Rb3PbNp3Se8 [R-3m] / r2SCAN+rVV10 / saturation magnetization 0.23 T